Simulation summary

Calculations on RaAlInBr6 (#146) with r2SCAN+D3(BJ)-ATM+SOC yield a hole effective mass (harmonic mean over directions) of 2.118 m_0 and a mixing energy relative to RaIn2Br6 and RaAl2Br6 in the R3 structure of -12.22 meV/atom.
Calculations on Cs2PdH4 (#136) with DFT-r2SCAN yield an atomic volume of 24.5 Å3/atom.
With DFT-r2SCAN, we obtain for RbTlSe (#160) a static εr of 9.4.
Calculations on ScGe2SbS5 (#8) with DFT-PBEsol yield a hole effective mass (harmonic mean over directions) of 0.184 m_0.
With HSE06+D3, we obtain for Al2SeS (P3m1) (on the lattice of Ga2SeS) a calculated minimum direct energy gap of 3.186 eV.
Calculations on Ge2STe3 (#8) (+1.6% biaxial strain parallel to (001), zero out-of-plane strain) with HSE06+D3(BJ) (remark: doubtful: a control may not isolate what it is meant to, or may not be quite as described) yield a calculated bandgap of 0.47 eV.
With WC, we obtain for V2MoCr (#216) an electronic density of states near the Fermi level (within about 0.2 eV) of 0.912 states/eV per atom and an average Fermi velocity of 4.824 10⁵ m/s.
Calculations on IrNi4Zn5 (#123) with DFT-PBEsol (remark: without LO-TO splitting) yield a top zone-centre optical mode of 249 cm⁻¹.